Within PBEsol+DMFT, tetragonal SmFe2C2 in I4/mmm, #139 (+1.5% biaxial strain in the (100) plane) is found to have a maximum long-time d-shell magnetic moment in the paramagnetic phase of 0.124 Bohr magnetons, a largest equal-time local magnetic moment of any d shell of 1.695 Bohr magnetons and a ratio of the quasiparticle effective mass to the band mass of 1.215.